DFT results

Crystal, Space group, Functional, Result
tetragonal Cu₂CdO₄, "I4₁/a, no. 88", PBEsol, elastic stiffness constant C13 110.4 GPa; elastic stiffness constant C33 310.0 GPa; elastic stiffness constant C44 57.81 GPa; Poisson's ratio (Hill) 0.337
Ti5TaCo4, P4/mmm, PBEsol, elastic stiffness constant C13 150.0 GPa; elastic stiffness constant C33 199.7 GPa; elastic stiffness constant C44 72.24 GPa; highest spin moment of any atom 0.753 μB; Poisson's ratio (Hill) 0.357; isotropic aggregate V_P 5.596 km s⁻¹